BaLaNO (Pca2₁), (100) surface, 11.1 Å slab by r²SCAN+rVV10 → surface energy per unit area 0.8 J m⁻²
Sr2TeH2 (I4/mmm), (100) surface, 12.3 Å film by optB88-vdW (remark: doubtful: it includes the strain energy of another functional's geometry) → surface energy per unit area 1.0 J m⁻²